Simulation summary

1. MoCo (Pmma): MACE-MPA-0 (machine-learned potential) lowest optical phonon at the zone centre (negative if imaginary) 62.40 cm⁻¹
2. CdI2-type SiS2, +0.5% uniaxial strain along [11-20]: r2SCAN+D3(BJ) lowest optical phonon at the zone centre (negative if imaginary) 240.6 cm⁻¹